DFT results

formula & symmetry & method & formation energy per atom [eV atom⁻¹] \\
\hline
PbCaHf₂O₆ & P4/mmm & SevenNet-l3i5 (machine-learned potential) & -2.9 \\
SiZr2SnO8 & Amm2 & DFT (PBEsol) & -2.7 \\